DFT results

Task: estimate the r²SCAN+rVV10 result for Pnma PtSi(101) on I41/amd HfSiO4(101).
Answer: shortest distance across 1.70 Å and interface dipole 0.777 eV